Simulation summary

At the SCAN+rVV10 level, Ga2At3 (space group I41/amd, #141) (-1.5% (110) biaxial strain) (remark: doubtful) shows a density of states within about 0.2 eV of the Fermi level of 0.124 states/eV per atom.

At the optB88-vdW level, Hf2Se3Te (space group P3m1, #156) (-0.75% [1-100] uniaxial strain) shows a density of states within about 0.2 eV of the Fermi level of 0.190 states/eV per atom.

According to PBEsol, NbW3CN3 (space group Amm2, #38) has a calculated band gap of 0.00 eV.

According to HSEsol, CoNi3Pt2 (space group P3m1) has a volume of 12.5 Å³ per atom.

At the r2SCAN level, Cu2Sn (space group Fm-3m) shows a density of states within about 0.2 eV of the Fermi level of 0.373 states/eV per atom and a mean Fermi velocity of 11.42 10⁵ m/s.

At the HSE06 level, LuCu4In (space group F-43m, #216) (+2.4% (001) biaxial strain) shows a density of states within about 0.2 eV of the Fermi level of 0.095 states/eV per atom, an energy relative to the unstrained cell of 9.176 meV/atom and a mean in-plane stress, positive in tension of 3.888 GPa.

According to HSE06, NbTa3 (space group Immm, #71) (under 8 GPa pressure) (remark: without LO-TO splitting) has a highest zone-center phonon frequency of 212 cm⁻¹.

At the HSE12 level, RhRu (space group Pm-3m, #221) (same cell size and shape as RhAl) shows a density of states within about 0.2 eV of the Fermi level of 1.305 states/eV per atom and a mean Fermi velocity of 4.665 10⁵ m/s.

According to HSE06, NaSbSe2 (space group R-3m, #166) has a volume of 25.8 Å³ per atom.

At the mBEEF level, Ti2WAl3 (space group P-3m1) shows a volume of 15.4 Å³ per atom.

According to r2SCAN, Sn3S2I2 (space group C2/m, #12) has a calculated band gap of 0.87 eV.

According to LDA, Cu2GaAlS4 (space group I-42m, #121) has a formation energy of -0.81 eV per atom.

At the HSE06 level, aluminium monoxycarbide (Al2CO) (space group R-3m, #166) (+1% (11-20) biaxial strain) shows a volume of 10.0 Å³ per atom.

According to HSE06, CsRbTl2Hg2S4 (space group P2, #3) ((001) in-plane biaxial strain of +1%, no out-of-plane cell relaxation) has a calculated band gap of 2.28 eV.

At the PBEsol level, NaLi2Tl2Br5 (space group Cm, #8) shows a mean electronic relative permittivity of 4.077 and a long-wavelength refractive index (mean over directions) of 2.019.

At the r2SCAN level, PdCu (space group P-6m2, #187) shows a lattice constant a of 2.698 Å, a lattice constant c of 4.250 Å, a density of 10.53 g/cm³ and a mean distance to the nearest neighbour of 2.635 Å.

At the HSE06 level, Ga2AlB3N2P4 (space group Cm, #8) ((001) in-plane biaxial strain of +1.5%, no out-of-plane cell relaxation) (remark: without LO-TO splitting) shows a highest zone-center phonon frequency of 919 cm⁻¹.

According to HSE06+D3, AuC2N3 (space group Cmcm, #63) (+2.4% (001) biaxial strain) (remark: without LO-TO splitting) has a highest zone-center phonon frequency of 2519 cm⁻¹.

At the PBEsol level, LaPtCu4 (space group P-6m2, #187) shows a volume of 15.8 Å³ per atom.

At the r2SCAN level, Co2Al2PbSi (space group Imma, #74) shows a lowest optical phonon at the zone centre (negative if imaginary) of 71.17 cm⁻¹.

According to r2SCAN+rVV10, Bi2STeSe (space group P2/m, #10) has a density of 7.259 g/cm³, a mean distance to the nearest neighbour of 2.904 Å, a lattice constant a of 7.214 Å, a lattice constant b of 4.178 Å, a lattice constant c of 10.20 Å and a β of the conventional cell of 102.3 °.

At the PET-OMat-S (machine-learned potential) level, W2MoGeC4 (space group P3m1, #156) (+0.5% (11-20) biaxial strain) (remark: without LO-TO splitting) shows a highest zone-center phonon frequency of 674 cm⁻¹.

According to TPSSh, ZrAuIn (space group F-43m, #216) has a calculated band gap of 0.71 eV.

At the PBEsol level, Cu2Te2Se (space group R-3m) shows a formation energy of 0.02 eV per atom.

At the HSE06 level, C11b molybdenum digermanide (+3% shear, axes [001] and [100]) shows a lowest optical phonon at the zone centre (negative if imaginary) of 182.3 cm⁻¹.

According to PET-OMat-S (machine-learned potential), Ru2W3CN4 (space group P3m1, #156) has a lowest optical phonon at the zone centre (negative if imaginary) of -173.0 cm⁻¹.

According to PET-MAD-S 1.6 (machine-learned potential), Ta3Nb3As3Sb2P (space group C2) (at 6 GPa) (remark: without LO-TO splitting) has a highest zone-center phonon frequency of 364 cm⁻¹.

According to WC, Cs2AgSbCl6 double perovskite (space group Fm-3m) has a calculated band gap of 1.19 eV.

According to r2SCAN+D3(BJ), W2S3Te (space group P1, #1) has a volume of 20.0 Å³ per atom.

According to SevenNet-l3i5 (machine-learned potential), AlBP2 (space group P3m1) (at 5 GPa) has a volume of 15.0 Å³ per atom.

According to GW (G0W0@r2SCAN), scandium(III) phosphate (ScPO4) (space group Cmmm, #65) (same cell size and shape as ScSbO4) has a calculated smallest direct gap of 1.866 eV.

According to PBEsol, Ga2AlBAs4 (space group I-42m, #121) has a calculated smallest direct gap of 0.975 eV.